We ran r2SCAN on a (100)-oriented Y(SeO$_{3}$)F surface (P2$_{1}$/m) (outermost layer F, subsurface Se, from the bulk band edges) and found that its electron affinity is 3.40 eV.
When the H-O pair (H$_\text{i}$–O$_\text{P}$) in InP is calculated with HSE06 (remark: O_P–H_i(0) has rearranged away from the named sites), the metastable transition level above valence band (+1/0) is 0.75 eV and the metastable transition level below conduction band (+1/0) is 0.61 eV.
We ran r2SCAN on the (10-11) surface of BaMo6S8 (R-3) (ending in S over Mo) and found that its work function is 5.47 eV.
When Mg incorporated on the Al sublattice (Mg$_\text{Al}$) in GaAl$_{2}$N$_{3}$ (Cc) (on the 4a site, fractional coordinates 0, 0.25, 0.5) is calculated with HSE06 (remark: further charges may be stable), the transition level above valence band (0/-1) is 0.74 eV and the transition level below conduction band (0/-1) is 3.82 eV.
When Sr incorporated on the Ag sublattice (Sr$_\text{Ag}$) in AgCuGa$_{2}$O$_{4}$ (P-6m2) is calculated with r2SCAN with HSE06 band edges, the transition level above valence band (+1/0) is 1.58 eV and the transition level below conduction band (+1/0) is 0.06 eV.
We ran HSE06 on the Fe interstitial (Fe$_\text{i}$) in Si$_{2}$(CN$_{2}$)N$_{2}$ (Aea2) and found that its transition level above valence band (+2/+1) is 2.23 eV, its transition level below conduction band (+2/+1) is 3.56 eV, its transition level above valence band (+1/0) is 3.39 eV, its transition level below conduction band (+1/0) is 2.40 eV, its transition level above valence band (0/-1) is 3.82 eV and its transition level below conduction band (0/-1) is 1.97 eV.
We ran r2SCAN+U+rVV10 on CrIrBr$_{6}$ (C2) and found that its sizes of spin moments (with spin-orbit coupling, Cr) is 2.92 μB and its net spin moment (with spin-orbit coupling) is 3.00 μB per formula unit.
When a randomly mixed alloy of Ge$_{0.75}$Mo$_{0.25}$O$_{2}$ (P4$_{2}$/mnm) is calculated with r2SCAN+U, the volume is 9.9 Å³ per atom.
When a neutral Co monovacancy (V$_\text{Co}$) in Co$_{21}$Ge$_{2}$B$_{6}$ (Fm-3m) (under Co-rich growth conditions, 4a site at x = 0, y = 0, z = 0) is calculated with r2SCAN, the defect formation energy is 0.92 eV.
When a (010)-oriented CeMnSi$_{2}$ surface (Cmcm) (outermost layer Si, subsurface Ce) is calculated with r2SCAN, the outer atoms move out from slab middle (Si) is -0.05 Å.
We ran r2SCAN on a randomly mixed alloy of Fe$_{2}$Mn$_{0.5}$V$_{0.5}$Al (I4mm) and found that its mean sizes of spin moments in atomic spheres (Fe) is 2.24 μB, its mean sizes of spin moments in atomic spheres (Mn) is 2.92 μB and its mean sizes of spin moments in atomic spheres (V) is 0.08 μB.
When N incorporated on the Te sublattice (N$_\text{Te}$) in Y$_{2}$TeSe$_{2}$ (Immm) is calculated with r2SCAN+rVV10 with HSE06 band edges (remark: further charges may be stable), the emission width at 300 K (electron capture at charge 0) is 0.34 eV.
We ran HSE06 on the (0001) surface plane of aphthitalite (K$_{3}$Na(SO$_{4}$)$_{2}$) (outermost layer a half-occupied layer of K, subsurface O, from the bulk band edges) and found that its ionization potential is 7.29 eV.
We ran r2SCAN on a (101)-oriented Ta$_{2}$C surface (Pnma) (outermost layer Ta, subsurface Ta and Ta) and found that its work function is 3.86 eV.
When S incorporated on the F sublattice (S$_\text{F}$) in BaGa(BO$_{3}$)F$_{2}$ (P6$_{3}$/m) is calculated with r2SCAN with HSE06 band edges (remark: further charges may be stable), the unpaired electrons (charge +3) is 0.00, the unpaired electrons (charge +1) is 0.00, the unpaired electrons (charge 0) is 1 and the unpaired electrons (charge -1) is 0.00.
When a (100)-oriented YSbF$_{8}$ surface (P2$_{1}$/m) (outermost layer F, subsurface a half-occupied layer of F and Sb, from the bulk band edges) is calculated with HSE06, the electron affinity is 5.06 eV.
When a (111)-oriented LaAuOSe surface (Cmme) (outermost layer a half-occupied layer of Au, subsurface La) is calculated with r2SCAN, the outer atoms move out from slab middle (Au) is -1.11 Å.
We ran r2SCAN on a (001)-oriented Ba$_{6}$Ge$_{5}$N$_{2}$ surface (Pmmn) (outermost layer 2 Ba, subsurface Ge) and found that its tensile surface stress averaged over directions is 0.8 N/m.
When Ca migration by the vacancy mechanism in CaTa2O6 (Pnma) (charge: 2, path: the easiest) is calculated with r2SCAN on a learned potential's paths, the migration barrier is 3.06 eV.
We ran r2SCAN on the (100) surface of UAu2Al (Pnma) (ending in 2 Au over Al) and found that its moment within spheres of topmost atoms (U) is 2.85 μB.
We ran r2SCAN on a random alloy of Ti0.5Ta0.5C (Fm-3m) and found that its mean nearest neighbour distances (Ti–C) is 2.19 Å and its mean nearest neighbour distances (Ta–C) is 2.21 Å.
We ran HSE06 on a (011)-oriented Ag$_{2}$CdZn$_{3}$Ga$_{2}$S$_{8}$ surface (P1) (outermost layer AgS, subsurface CdS, from the bulk band edges) and found that its ionization potential is 6.59 eV.
We ran r2SCAN with HSE06 band edges on an O monovacancy (V$_\text{O}$) in RbLuO$_{2}$ (R-3m) (remark: further charges may be stable) and found that its transition level above valence band (+2/+1) is 2.50 eV, its transition level below conduction band (+2/+1) is 2.52 eV, its transition level above valence band (+1/0) is 3.94 eV and its transition level below conduction band (+1/0) is 1.08 eV.
When the Al-Al pair (Al$_\text{Si}$–Al$_\text{Si}$) in ZrSiO$_{4}$ (I4$_{1}$/amd) is calculated with PBE0 (remark: Al_Si–Al_Si(+2) can rearrange into a lower defect; the host may rearrange around Al_Si–Al_Si(+2); the host may rearrange around Al_Si–Al_Si(+1)), the transition level above valence band (+2/+1) is 0.40 eV.